Computed values

Si3CGe2 (space group P3m1), point defect Ga_{Si} (next to 3 C and 1 Ge), under +2.25% of biaxial strain in the (0001) plane (on the ordered crystal's own axes), 8.33% Ga
functional: r2SCAN meta-GGA
density of states within about 0.4 eV of the Fermi level: 0.109 states/eV per atom

GeSi3C3Sn (space group Cm), point defect P_{Si} (next to 2 C), 16.7% P
functional: vdW-DF-C09
density of states within about 0.4 eV of the Fermi level: 0.136 states/eV per atom

PtNi3GeSi (space group P3m1)
functional: DFT (PBEsol)
density of states within about 0.4 eV of the Fermi level: 0.472 states/eV per atom

Hf2Zr2WC5 (space group R-3m), N substituting for C (next to 6 Zr), 6.67% N
functional: r2SCAN meta-GGA
remark: doubtful: the cells may differ in a second way, such as a distortion that only some of them made, so their differences needn't come from the stated change
density of states within about 0.4 eV of the Fermi level: 0.195 states/eV per atom

Hf4Nb2CN5 (space group P3m1), point defect Sn_{Nb} (next to 3 C and 3 N), 25% Sn
functional: r2SCAN meta-GGA
density of states within about 0.4 eV of the Fermi level: 0.265 states/eV per atom

zirconium(IV) telluride (ZrTe2) (space group P-3m1), neutral point defect H_{i}, under -0.75% of biaxial strain in the (0001) plane, 27-atom cell
functional: PBE+D3(BJ)
density of states within about 0.4 eV of the Fermi level: 0.360 states/eV per atom

MgSnSb2 (space group R3m), point defect Bi_{Sn}, 1 in 7
functional: WC
remark: doubtful
density of states within about 0.4 eV of the Fermi level: 0.251 states/eV per atom

Sb2AsS2 (space group C2/m), neutral point defect Sb_{As}, 30-atom cell
functional: rSCAN
remark: doubtful: the average over energy may be far from the value at the Fermi level itself, and can even change the other way
density of states within about 0.4 eV of the Fermi level: 0.015 states/eV per atom

ZrTaC2 (space group R-3m)
functional: DFT (PBE)
density of states within about 0.4 eV of the Fermi level: 0.275 states/eV per atom

PbSi2C2Sn (space group Cm)
functional: DFT (PBEsol)
remark: doubtful
density of states within about 0.4 eV of the Fermi level: 0.188 states/eV per atom

Zr2CSn MAX phase (space group P63/mmc), Sc substituting for Zr, 25% Sc
functional: r2SCAN meta-GGA
density of states within about 0.4 eV of the Fermi level: 0.350 states/eV per atom

Mo2Pt2SSe4Te3 (space group Pm)
functional: DFT-LDA
density of states within about 0.4 eV of the Fermi level: 0.494 states/eV per atom